[DFT (LDA)] V₅Pt₄Pd (P4/mmm): density of states within about 0.4 eV of the Fermi energy = 0.902 states/eV per atom
[hybrid DFT (HSE06)] BaLaAgS₃ (Cmcm), Se_{S} center (5-fold site), sublattice concentration 1/18: computed largest energy gap near the Fermi level = 2.654 eV, computed energy gap between occupied and unoccupied states = 2.654 eV
[DFT-PBEsol] CaAgAsO₄ (I4̄), K_{Ca} center, sublattice concentration 1/4: substitution energy = 3.43 eV
[optPBE-vdW] Sr₄O₃F₂ (C2/m) (remark: doubtful: it includes the strain energy of another functional's geometry): formation energy per atom = -3.31 eV/atom